Computed values

According to r2SCAN molecular dynamics, the recoil ejection of SiF from the surface of H-passivated Si(100)-2×1 (one H on every dimer atom) after H-to-F exchange at an areal density of 1.7 nm⁻² (8.683 eV center-of-mass recoil of SiF along the outward normal, with its Si atom 1.51 Å below the highest atom and 3 Si-Si bonds to the substrate, cell area 1.18 nm², T = 0 K, one trajectory) has an upward displacement of the SiF after 8.8 fs of 0.51 angstrom, an upward displacement of the SiF after 19.3 fs of 1.06 angstrom, an upward displacement of the SiF after 29.8 fs of 1.50 angstrom, an upward displacement of the SiF after 44.8 fs of 2.03 angstrom, an upward displacement of the SiF after 61.3 fs of 2.54 angstrom and an upward displacement of the SiF after 79.3 fs of 3.02 angstrom.